Compound; Theory; Remark; Effective work function (EWF) [eV]
crystalline IrZn on amorphous HfO2 with 7 O/nm² between them; DFT-r2SCAN; "a learned potential made the glass; this method failed its lab check"; 5.180